methylated amorphous SiO2 with 2.8 × 10¹⁴ Si-CH3/cm² and 1.4 × 10¹⁴ OH/cm² (SiOCH model), (2,4-dimethylpentadienyl)(ethylcyclopentadienyl)ruthenium adsorbed, 1.45 nm² cell by r2SCAN+rVV10 (remark: one patch of a glass that a learned potential made; the slab may have a lower form) → change in the surface-normal dipole moment per cell on adsorption, positive if its positive end is on the vacuum side 0.27 e Å, ΔE_ZPE of adsorption 0.05 eV, adsorption entropy ΔS_ads at 250 °C and 1 bar, harmonic approximation -197 J/(mol K)